DFT (r2SCAN) predicts that Na2ThAs2 in P63/mmc has a heat of formation of -0.93 eV atom⁻¹.